Computed values

Cd2MnS3 [No. 156], point defect P_S (next to 3 Cd and 1 Mn), sublattice concentration 1/12 by DFT-PBEsol (remark: not the ground state) => net μ_spin per cell 19 μB, max. atomic spin moment ms 4.552 μB
ordered W0.5Mo0.5SeTe [No. 156], point defect Bi_Se (site 1 of 4), sublattice concentration 1/16 by DFT-r2SCAN (remark: doubtful: the moment doesn't fit the electron count, so bands are partly filled on this k-mesh) => net μ_spin per cell 0.629 μB, max. atomic spin moment ms 0.174 μB
rhombohedral BiFeO3 [No. 161], point defect Cd_Bi, sublattice concentration 1/6 by DFT-PBE => net μ_spin per cell 1 μB, max. atomic spin moment ms 3.519 μB
InGaO3 [No. 1], point defect Hg_Ga (4-fold site), sublattice concentration 1/6 by DFT-PBE => net μ_spin per cell 1 μB, max. atomic spin moment ms 0.121 μB
SnTiS4 [P-3m1], V substituting for Ti, 1 in 4 by r2SCAN+rVV10 (remark: doubtful) => net μ_spin per cell 1 μB
B1 NaBr, point defect Se_Br, sublattice concentration 1/16 by AM05 => net μ_spin per cell 1 μB, max. atomic spin moment ms 0.757 μB
rutile-type SiO2, point defect Va_Si^{0}, 24-atom supercell by DFT (LDA) (remark: doubtful: the moment doesn't fit the electron count, so bands are partly filled on this k-mesh) => net μ_spin per cell 2.959 μB, max. atomic spin moment ms 0.326 μB
ordered Ge0.9Si0.1 [No. 160], point defect In_Si, sublattice concentration 1/4 by DFT (LDA) (remark: doubtful) => net μ_spin per cell 0.000 μB, max. atomic spin moment ms 0.000 μB